Q: What does r²SCAN give for MgGa₃Ge (P4/nmm)?
A: The formation enthalpy is 0.05 eV per atom.

Experimentally, NaOH (Cmcm) has a formation enthalpy of -425.61 kJ/mol (298.15 K).
Task: estimate the r²SCAN result for NaOH (Cm).
Answer: formation enthalpy -1.43 eV per atom

Q: What does r²SCAN give for SrLaSi3 (Cmcm)?
A: The formation enthalpy is -0.57 eV per atom.

When SrTiO3 (Pm-3m) is measured, the formation enthalpy is -398.9 kcal/mol.
Task: estimate the r²SCAN result for SrTiO3 (Ima2).
Answer: formation enthalpy -3.45 eV per atom

Q: What does r²SCAN+rVV10 give for Th₃B₂C₃ (P2/m)?
A: The formation enthalpy is -0.55 eV per atom.

Q: What does r²SCAN+rVV10 give for double perovskite Cs₂InSbCl₆?
A: The formation enthalpy is -1.61 eV per atom.

Task: estimate the r²SCAN+rVV10 result for TaPtTe5 (Cmcm).
Answer: formation enthalpy -0.39 eV per atom

Q: What does GGA-PBEsol give for YTe₂ (P4/nmm)?
A: The formation enthalpy is -1.22 eV per atom.

Task: estimate the r²SCAN result for WAl₁₂ (Im-3).
Answer: formation enthalpy -0.07 eV per atom

Q: What does HSE give for PtGaSe (P2₁/c)?
A: The formation enthalpy is -0.69 eV per atom.

Task: estimate the r²SCAN result for SrPd₃Zn₂ (P6/mmm).
Answer: formation enthalpy -0.65 eV per atom

Q: What does r²SCAN give for hexagonal LiCdBO₃?
A: The formation enthalpy is -2.15 eV per atom.

Q: What does r²SCAN+rVV10 give for GaSBr (Pnma)?
A: The formation enthalpy is -0.85 eV per atom.

Task: estimate the r²SCAN+rVV10 result for ordered CaGa₀.₅Al₀.₅Si (P3m1).
Answer: formation enthalpy -0.49 eV per atom

Task: estimate the HSE06+D3 result for K₂GeTeO₆ (P-31c).
Answer: formation enthalpy -1.63 eV per atom

Q: What does r²SCAN+rVV10 give for Li₅Al₆H₄ (R-3m)?
A: The formation enthalpy is -0.24 eV per atom.

Q: What does r²SCAN+rVV10 give for CaBeSiO₄ (I-4)?
A: The formation enthalpy is -3.22 eV per atom.

Q: What does r²SCAN give for CsSnBr₃ (P4/mbm)?
A: The formation enthalpy is -1.36 eV per atom.

Task: estimate the r²SCAN result for Hf₂Nb₂C₃ (R-3m).
Answer: formation enthalpy -0.86 eV per atom

Task: estimate the r²SCAN result for CsPt3Pb3Bi (R-3m).
Answer: formation enthalpy -0.26 eV per atom

Q: What does r²SCAN+rVV10 give for Zn2F5 (Immm)?
A: The formation enthalpy is -2.15 eV per atom.

As measured, CoSb (P63/mmc) has a formation enthalpy of -41.8 kJ/mol (hexagonal, 298 K).
Task: estimate the r²SCAN+rVV10 result for NiAs-type CoSb (P63/mmc).
Answer: formation enthalpy -0.04 eV per atom

Q: What does r²SCAN give for La₃AlO₆ (Cmc2₁)?
A: The formation enthalpy is -3.63 eV per atom.

Task: estimate the r²SCAN+rVV10 result for AuPO₄ (C2/c).
Answer: formation enthalpy -1.45 eV per atom